Simulation summary

When ScAu2Al2 [I4/mmm] is calculated with r2SCAN, the electric field gradient Vzz at Sc is 2.88 ×10²¹ V/m², the η of the EFG at Sc is 0.00, the Sc NQCC (absolute value) is 15.3 MHz, the max. NQR freq. (Sc) is 3.28 MHz, the electric field gradient Vzz at Al is -0.61 ×10²¹ V/m² and the η of the EFG at Al is 0.00.

We ran r2SCAN on ordered Ba0.5Sr0.5AgZn [P-3m1] and found that its electric field gradient Vzz at Ba is -6.61 ×10²¹ V/m², its η of the EFG at Ba is 0.00, its Ba NQCC (absolute value) is 37.7 MHz, its max. NQR freq. (Ba) is 18.9 MHz, its electric field gradient Vzz at Sr is -1.33 ×10²¹ V/m² and its η of the EFG at Sr is 0.00.

When dibarium silicide (Ba2Si) [Pnma] is calculated with r2SCAN, the electric field gradient Vzz at Si is 0.34 ×10²¹ V/m² and the η of the EFG at Si is 0.29.

We ran r2SCAN+rVV10 on TlTaCl6 [C2/c] and found that its electric field gradient Vzz at Tl is -0.84 ×10²¹ V/m², its η of the EFG at Tl is 0.57, its electric field gradient Vzz at Ta is 0.83 ×10²¹ V/m², its η of the EFG at Ta is 0.60, its Ta NQCC (absolute value) is 63.4 MHz and its max. NQR freq. (Ta) is 13.1 MHz.

We ran r2SCAN on TiAuGa [P6_3/mmc] and found that its electric field gradient Vzz at Ti is -4.28 ×10²¹ V/m², its η of the EFG at Ti is 0.15, its Ti NQCC (absolute value) is 25.6 MHz, its max. NQR freq. (Ti) is 5.46 MHz, its electric field gradient Vzz at Ga is 9.86 ×10²¹ V/m² and its η of the EFG at Ga is 0.02.

We ran r2SCAN on Cs2CdV2O6Cl2 [Cm] and found that its electric field gradient Vzz at Cs is 4.58 ×10²¹ V/m², its η of the EFG at Cs is 0.85, its Cs NQCC (absolute value) is 0.380 MHz, its max. NQR freq. (Cs) is 0.075 MHz, its electric field gradient Vzz at Cd is -10.9 ×10²¹ V/m² and its η of the EFG at Cd is 0.35.

We ran r2SCAN on HfTiNi [Cmcm] and found that its electric field gradient Vzz at Hf is 8.13 ×10²¹ V/m², its η of the EFG at Hf is 0.19, its Hf NQCC (absolute value) is 662 MHz, its max. NQR freq. (Hf) is 141 MHz, its electric field gradient Vzz at Ti is 1.48 ×10²¹ V/m² and its η of the EFG at Ti is 0.37.

When RbLiSnTe2 [C2/m] is calculated with r2SCAN+rVV10, the electric field gradient Vzz at Rb is -1.91 ×10²¹ V/m², the η of the EFG at Rb is 0.55, the Rb NQCC (absolute value) is 6.18 MHz, the max. NQR freq. (Rb) is 3.24 MHz, the electric field gradient Vzz at Li is 0.034 ×10²¹ V/m² and the η of the EFG at Li is 0.19.